DFT results

According to r²SCAN+rVV10, a surface Si atom (bonded to 4 Si; 1.5 Å below the surface's top heavy atom; one of 8 alike) of bare Si(100), with buckled dimers (p(2×2)) has a shortest bond length Si-Si of 2.33 Å and a longest bond length Si-Si of 2.39 Å.